First-principles data

tetragonal LiMnVF6 in P42nm, (110) biaxial strain, ε = -0.75%
functional: DFT-r2SCAN
DOS near EF (about ±0.4 eV): 0.263 states/eV per atom
spin polarisation near the Fermi level: 100 %
maximum local spin moment: 4.585 μB
strain energy: -9.621 meV/atom
average in-plane stress (σxx + σyy)/2 (tensile > 0): -1.594 GPa

cubic Ti3CoSi8 in Pm-3m, fixed CoNi3Si8 cell
functional: DFT-PBE
DOS near EF (about ±0.4 eV): 0.566 states/eV per atom

trigonal ZrRe2O8 in P-3m1, fixed ZrMo2O8 cell
functional: DFT-PBE
DOS near EF (about ±0.4 eV): 0.412 states/eV per atom

orthorhombic ordered Hf0.5Zr0.5N in Pmmn
functional: DFT (LDA)
DOS near EF (about ±0.4 eV): 0.255 states/eV per atom

trigonal Ti2Pt2SSe7 in P3m1, shear strain of +1.8% between the [1-100] and [11-20] directions
functional: PW91
DOS near EF (about ±0.4 eV): 0.296 states/eV per atom

TiPt7Si5Ge3 in Pm, +1.5% uniaxial strain along [100]
functional: DFT-PBE
DOS near EF (about ±0.4 eV): 0.408 states/eV per atom

monoclinic Co4B3 in C2/c
functional: DFT-PBEsol
DOS near EF (about ±0.4 eV): 0.950 states/eV per atom
spin polarisation near the Fermi level: -23.62 %
maximum local spin moment: 0.315 μB

hexagonal V3ReS8 in P-6m2, at a pressure of 0.5 GPa
functional: DFT-PBEsol
DOS near EF (about ±0.4 eV): 0.630 states/eV per atom
spin polarisation near the Fermi level: -6.73 %
maximum local spin moment: 0.771 μB

cubic Sr4Bi3 in I-43d, uniaxial [111] strain of +1.2%
functional: DFT-PBEsol
remark: doubtful
DOS near EF (about ±0.4 eV): 0.544 states/eV per atom

LaIr3GeSi in P6/mmm
functional: RPBE
DOS near EF (about ±0.4 eV): 0.286 states/eV per atom

hexagonal TiMn2 in P63/mmc
functional: revTPSS
DOS near EF (about ±0.4 eV): 1.263 states/eV per atom

monoclinic WSiC2 in Pm
functional: PW91
DOS near EF (about ±0.4 eV): 0.362 states/eV per atom

monoclinic CrTiCN in Cm, (001) biaxial strain, ε = +2.4%
functional: DFT (LDA)
DOS near EF (about ±0.4 eV): 0.432 states/eV per atom
maximum local spin moment: 1.733 μB

monoclinic TaMo2Cu2Al6 in Cm
functional: DFT-PBE
DOS near EF (about ±0.4 eV): 0.471 states/eV per atom

orthorhombic ordered Sn0.75Si0.25S2 in Pmmm
functional: DFT-r2SCAN
DOS near EF (about ±0.4 eV): 0.104 states/eV per atom

tetragonal Fe3Co2Cu7 in P-4m2
functional: DFT-PBEsol
DOS near EF (about ±0.4 eV): 0.882 states/eV per atom
spin polarisation near the Fermi level: -62.69 %
maximum local spin moment: 2.593 μB

orthorhombic Pt5Al3 in Pbam, (001) biaxial strain, ε = +2.4%
functional: DFT-PBE
DOS near EF (about ±0.4 eV): 0.267 states/eV per atom

trigonal WTaS3Se in P3m1
functional: DFT (LDA)
DOS near EF (about ±0.4 eV): 0.350 states/eV per atom

orthorhombic TaNbW2Se8 in Pmm2, (010) biaxial strain, ε = -3.6%
functional: SCAN
DOS near EF (about ±0.4 eV): 0.369 states/eV per atom

NiCo2S4 in Fd-3m, -2.4% biaxial strain in the (110) plane
functional: DFT-PBE
DOS near EF (about ±0.4 eV): 0.505 states/eV per atom

cubic CdNi2O4 in Fd-3m, FM spin arrangement
functional: DFT-r2SCAN
DOS near EF (about ±0.4 eV): 0.435 states/eV per atom
spin polarisation near the Fermi level: 99.94 %
maximum local spin moment: 0.956 μB

cubic V3Al2N in P4132, (001) biaxial strain, ε = +1%
functional: DFT-PBEsol
DOS near EF (about ±0.4 eV): 0.613 states/eV per atom
strain energy: 2.841 meV/atom
average in-plane stress (σxx + σyy)/2 (tensile > 0): 3.880 GPa

Hf2ZrNbO8 in P2
functional: DFT-PBEsol
remark: doubtful
DOS near EF (about ±0.4 eV): 0.334 states/eV per atom

PtNi7Ge7Si in Cm, -1.6% biaxial strain in the (001) plane
functional: DFT-PBE
DOS near EF (about ±0.4 eV): 0.294 states/eV per atom

cubic tin ditelluride in Fd-3m, (001) biaxial strain, ε = +3%
functional: AM05
DOS near EF (about ±0.4 eV): 0.627 states/eV per atom

Ag7MnAs4 in P-42m
functional: DFT-PBE
DOS near EF (about ±0.4 eV): 0.336 states/eV per atom
spin polarisation near the Fermi level: 21.00 %
maximum local spin moment: 3.197 μB

trigonal HfZrTi2W8 in P3m1, (0001) biaxial strain, ε = +2.4%
functional: DFT-r2SCAN
DOS near EF (about ±0.4 eV): 0.511 states/eV per atom
strain energy: 23.73 meV/atom
average in-plane stress (σxx + σyy)/2 (tensile > 0): 8.590 GPa

orthorhombic Ru3RhCo2Al6 in Cmmm, (001) biaxial strain, ε = -0.8%
functional: DFT-PBEsol
DOS near EF (about ±0.4 eV): 0.625 states/eV per atom
strain energy: 2.002 meV/atom
average in-plane stress (σxx + σyy)/2 (tensile > 0): -3.119 GPa

rhombohedral Al4HfZrC5 in R3m, (0001) biaxial strain, ε = -2.4%
functional: rSCAN
DOS near EF (about ±0.4 eV): 0.139 states/eV per atom

rhombohedral SnSi6C5Ge2 in R3m
functional: rev-vdW-DF2
DOS near EF (about ±0.4 eV): 0.130 states/eV per atom

AlB7P8 in Imm2, at 0.5 GPa
functional: r2SCAN+rVV10
DOS near EF (about ±0.4 eV): 0.045 states/eV per atom

trigonal ordered W0.5Mo0.5Al5 in P312
functional: DFT-PBE
DOS near EF (about ±0.4 eV): 0.194 states/eV per atom